DFT results

## GaNi3Sn (R-3m, rhombohedral)
DFT (PBE) results
net magnetization: 0.0 μ_B/atom

## CrMoO6, sheet
DFT (PBEsol) results
mean nearest-neighbour distance: 1.700 Å
z_max − z_min of the atomic positions: 6.018 Å
unit-cell edge length a: 3.533 Å
b-axis length: 3.928 Å
mean Cr-site bond distance (CN = 5): 1.823 Å